We ran r2SCAN meta-GGA on NiPdAu in P4/nmm and found that its (ρλ)_max (worst transport axis) is 11.8 ×10⁻¹⁶ Ω m² and its transport spin polarization P_t is 30 %. When YbMnSb2 in P4/nmm is calculated with r2SCAN meta-GGA, the Im ε_inter at ħω = 3 eV is 12 and the Im ε_inter at ħω = 5 eV is 8.7.